Calculated properties

| Formula | Case | Method | Remark | Result |
|---|---|---|---|---|
| La_Co at the 7-fold CoSi₂(001)/Si(001) interface | 1.69×10¹⁴ atoms/cm² | DFT-HSE06 | another sort of site lies lower; the contact is strongly strained; an idealized interface; the same calculation in r2SCAN failed its lab check | ΔE_seg (CoSi₂ bulk → interface) -5.52 eV |
| Br in the Au matrix | - | DFT-r2SCAN | - | slope of SFE versus solute concentration -4.973 mJ/m² per at.%; γ_SFE (pure host metal) 32.428 mJ/m²; lattice volume expansion per solute atom 8.765 Å^3 |
| gold (111) on tantalum(V) nitride (011) | - | r2SCAN+rVV10 | - | equilibrium interface separation deq 1.45 angstrom |
| B2 TiTc (100) deposited on tetragonal iron platinum (001) | - | r2SCAN+rVV10 | - | work of separation (WoS) 4.66 J m-2; minimum interfacial distance 2.40 angstrom; work function of TiTc minus that of FePt -0.30 eV |